Simulation summary

At the rev-vdW-DF2 level, a Ga substitutional on Ge (Ga_Ge) (site 5 of 7) in C1 Ge7 (P3m1) (dopant: Ga, 14.3%) shows a mean density of states in a window of roughly ±0.4 eV centred on EF of 0.206 states/eV per atom.